Calculated properties

| Crystal | Case | Functional | Remark | Result |
|---|---|---|---|---|
| amorphous InGaZnO4 with 6.9 OH groups/nm² | W atom (in C8H19N2OW; bonded to 2 N and O, and to 2 O of the surface) of the adsorbed product of the step O-W(NtBu)2(NMe2)* + H2O → O-W(NtBu)2(OH)* + HNMe2 (earlier: W(NtBu)2(NMe2)2 binds at O-H and loses NMe2 as HNMe2), surface concentration Γ = 0.86 nm⁻² | PBEsol ΔSCF on r2SCAN+rVV10 geometries | not checked against measurements; one small patch, and a learned potential made the glass; the surface is metastable, as it has a lower form; the product may have lower forms; less sure for a transition metal in a compound | core-level W 4f7/2 binding-energy shift (relative to W bonded to 4 N in gaseous W(NtBu)2(NMe2)2) 0.70 eV |
| hydroxyl-covered monoclinic HfO2(-111) with OH densities of 2.3 nm⁻² (terminal) and 2.3 nm⁻² (bridging) | W atom (in Cl4W; bonded to 4 Cl, and to 2 O of the surface) of the adsorbed product of the step O-H* + WCl5 → O-WCl4* + HCl, surface concentration Γ = 0.76 nm⁻² | PBEsol ΔSCF on r2SCAN+rVV10 geometries | not checked against measurements; the product may have lower forms; about the mean of a spin-split line; less sure for a transition metal in a compound | core-level W 4f7/2 binding-energy shift (relative to W bonded to 6 F in gaseous WF6) -6.00 eV |
| Ta(110) (clean surface) | W atom (in Cl4W; bonded to 4 Cl, and to 4 Ta of the surface) of the adsorbed product of the step WCl5 → WCl4* + Cl*, surface concentration Γ = 0.81 nm⁻² | PBEsol ΔSCF on r2SCAN+rVV10 geometries | not checked against measurements; the product may have lower forms; less sure for a transition metal in a compound | core-level W 4f7/2 binding-energy shift (relative to W bonded to 6 F in gaseous WF6, after adding the adsorbate-free surface's work function) -9.15 eV |
| Rh(111) (clean surface) | W atom (bonded to O and 4 Cl, and to 2 Rh of the surface) of intact adsorbed WOCl4, surface concentration Γ = 1.01 nm⁻² | r2SCAN ΔSCF on r2SCAN+rVV10 geometries | not checked against measurements; partly dissociated, with a bond stretched by over 18%; at best metastable, as a reacted form is lower; less sure for a transition metal in a compound | core-level W 4f7/2 binding-energy shift (relative to W bonded to O and 4 Cl in gaseous WOCl4, after adding the adsorbate-free surface's work function) -4.67 eV; initial-state part of the W 4f7/2 shift (relative to W bonded to O and 4 Cl in gaseous WOCl4, after adding the adsorbate-free surface's work function) -1.45 eV; final-state (screening) part of the W 4f7/2 shift (relative to W bonded to O and 4 Cl in gaseous WOCl4, after adding the adsorbate-free surface's work function) -3.22 eV |
| α-cristobalite SiO2 (101) with silanol number αOH = 4.9 nm⁻² (single silanols) | W atom (in a molecule with no bond to the surface; bonded to 4 N) of intact adsorbed W(NtBu)2(NMe2)2, surface concentration Γ = 0.61 nm⁻² | PBEsol ΔSCF on r2SCAN+rVV10 geometries | not checked against measurements; less sure for a transition metal in a compound | core-level W 4f7/2 binding-energy shift (relative to W bonded to 4 N in gaseous W(NtBu)2(NMe2)2) 0.59 eV |